{"compound": "AsKLi₂", "space_group": "No. 59", "method": "PET-OMAD-S+D3(BJ) (machine-learned potential)", "mean lattice thermal conductivity at 300 K [W/(m K)]": 2.159, "mean lattice thermal conductivity at 300 K with a single isotope of each element [W/(m K)]": 2.182}
{"compound": "Ba₂I₂MgSe₂", "space_group": "No. 139", "method": "PBEsol", "elastic constant C13 [GPa]": 17.18, "elastic constant C33 [GPa]": 56.30, "elastic constant C44 [GPa]": 9.37, "Poisson's ratio (Hill average)": 0.293, "longitudinal speed of sound in a polycrystal [km/s]": 3.265, "transverse speed of sound in a polycrystal [km/s]": 1.767}
{"compound": "α-Sn", "space_group": "No. 227", "system": "under uniaxial strain of -2% in the [110] direction", "method": "PET-MAD-S 1.6 (machine-learned potential)", "energy relative to the unstrained cell [meV/atom]": 2.573, "uniaxial stress, positive in tension [GPa]": -1.078}
{"compound": "HgS₃SeZn₃", "space_group": "No. 160", "method": "r²SCAN+D3(BJ)", "mean electron effective mass [electron masses]": 0.14}
{"compound": "Cd₂S₂TeZn", "space_group": "No. 8", "method": "HSE06", "computed band gap [eV]": 1.4}
{"compound": "Br₂FrK₂ORb", "space_group": "No. 107", "method": "HSE06", "computed band gap [eV]": 2.1}
{"compound": "AuCo₂Cu", "space_group": "No. 123", "method": "PBEsol", "remark": "without LO-TO splitting", "highest zone-center phonon frequency [cm⁻¹]": 244}
{"compound": "CaPbZn", "space_group": "No. 186", "system": "pressurized to 0.5 GPa", "method": "PBEsol", "volume [Å³ per atom]": 24}
{"compound": "Hf₂N₄NbV", "space_group": "No. 156", "method": "PBEsol", "resistivity at 300 K [μΩ cm]": 57}
{"compound": "CuMoNiTi₃", "space_group": "No. 139", "system": "under biaxial strain of -1% in the (110) plane", "method": "PBEsol", "remark": "without LO-TO splitting", "highest zone-center phonon frequency [cm⁻¹]": 299}
{"compound": "AgPdSr", "space_group": "No. 187", "method": "mBEEF", "density of states within about 0.2 eV of the Fermi level [states/eV per atom]": 0.294, "mean Fermi velocity [10⁵ m/s]": 8.829}
{"compound": "Al₂Ru₄TiW", "space_group": "No. 123", "method": "PBEsol", "remark": "doubtful", "resistivity from phonons at 300 K (in the basal plane) [μΩ cm]": 26.23, "resistivity from phonons at 300 K (along c) [μΩ cm]": 23.33, "electron-phonon coupling constant λ": 0.095, "electrons' mean free path at 300 K [nm]": 26.20}
{"compound": "GeMg₂N₄Sn", "space_group": "No. 82", "method": "B3LYP", "volume [Å³ per atom]": 13}
{"compound": "Ta3Cr", "space_group": "Immm", "method": "PBEsol", "computed band gap [eV]": 0.0}
{"compound": "As₅GaIn₄", "space_group": "No. 82", "method": "r2SCAN", "lattice constant a [Å]": 9.511, "lattice constant c [Å]": 6.021, "density [g/cm³]": 5.509, "mean distance to the nearest neighbour [Å]": 2.552}
{"compound": "BBrCd₂ClCsO₃", "space_group": "No. 146", "method": "PBEsol", "remark": "without LO-TO splitting", "highest zone-center phonon frequency [cm⁻¹]": 1223}